According to transition-state theory on ωB97M-V//r2SCAN+rVV10, the reaction O-SiMe2(NMe2)* + H2O → O-SiMe(NMe2)(OH)* + CH4 (co-reactant's ligand exchange; following O-H* + SiMe2(NMe2)2 → O-SiMe2(NMe2)* + HNMe2; the grafted Si is bonded to one O of the surface) on hydroxylated (101) surface of α-cristobalite SiO2, 4.9 OH nm⁻², all single silanols (1.63 nm² surface cell) (remark: r2SCAN+rVV10 missed its lab check on barriers; a higher saddle may lie on the way) has a log10[k(300 °C)/s⁻¹], starting from the adsorbed state of -8.1 and a log10[k(400 °C)/s⁻¹], starting from the adsorbed state of -5.0.